Computed values

DFT (r2SCAN) gives Mg6RhPt5 in Cmmm (-3% uniaxial strain along [010]) a volume of 15 Å³/atom.